Q: What does r²SCAN give for B2 YRh (Pm-3m)?
A: The RMS Fermi speed is 0.59 ×10⁶ m/s, the spin-summed Fermi-level DOS is 0.46 per eV per atom, the λe-ph is 0.10, the λtr is 0.11, the phonon energy at which the cumulative transport electron-phonon coupling reaches half its total is 12 meV and the energy below which phonons contribute half of the electrical resistivity at 77 K is 11 meV.

Q: What does r2SCAN + SOC give for holes in the valence band of tetragonal O4SnZn2 (P4_122, No. 91)?
A: The peak τ-scaled power factor σS²/τ at 300 K is 30 ×10¹⁰ W/(m K² s), the peak τ-scaled power factor σS²/τ at 600 K is 36 ×10¹⁰ W/(m K² s) and the peak τ-scaled power factor σS²/τ at 900 K is 36 ×10¹⁰ W/(m K² s).